{"formula": "CrRbCl3", "sg": "#2", "xc": "r²SCAN+U+rVV10", "specific heat at constant volume at 298 K [J/g·K]": 0.485}
{"formula": "ordered AgAlTe0.5Se1.5", "sg": "#5", "case": "at T = 300 K", "xc": "r²SCAN+rVV10", "κ_L,a [W/m-K]": 0.68, "b-direction phonon thermal conductivity k_ph [W/m-K]": 0.72, "κ_ph ∥ c [W/m-K]": 0.79}